First-principles data

AgCu₇O₄ (space group C2/m), under biaxial strain of +3% in the (001) plane by DFT (PBEsol) => V/N 13.2 Å^3/atom
TaPF (space group P3m1) by PBE+D3(BJ) => electronic DOS in a window of about ±0.2 eV centered on the Fermi energy 0.636 states/eV per atom, average Fermi velocity 3.798 10⁵ m/s
Hf₅CN₄ (space group R3̄m), under biaxial strain of +0.75% in the (0001) plane by DFT-LDA => a-axis lattice constant 3.203 Å, cell length c 38.56 Å, ρ 13.97 g/cm3, mean nearest-neighbour distance 2.243 Å, minimum distance from C to its nearest neighbors 2.251 Å, first-shell C bond distance (max.) 2.251 Å
PbZnTe₂ (space group R3̄m), lattice parameters set to PbCdTe₂ values by DFT (PBEsol) => electronic DOS in a window of about ±0.2 eV centered on the Fermi energy 0.179 states/eV per atom, average Fermi velocity 5.293 10⁵ m/s
InGaSe₂ (space group P3̄m1), under biaxial strain of -2.4% in the (0001) plane by PBE+D3(BJ) => strain along the (0001) plane normal 1.319 %
low cristobalite (SiO₂) by PBE+D3 (remark: doubtful: it includes the strain energy of another functional's geometry) => E_f -2.74 eV per atom; vs experimental value: formation enthalpy = -906.9 kJ/mol (α-cristobalite, 298 K)
PdNiIn₃ (space group P3m1), under uniaxial strain of -0.75% in the [112̄0] direction by DFT (PBE) => electronic DOS in a window of about ±0.2 eV centered on the Fermi energy 0.327 states/eV per atom, energy relative to the unstrained structure 0.319 meV atom⁻¹, σ (uniaxial, tension positive) -0.719 GPa
GeSi₂O₆ (space group C222), under biaxial strain of +0.8% in the (010) plane by HSE06@PBE => theoretical smallest direct gap 6.365 eV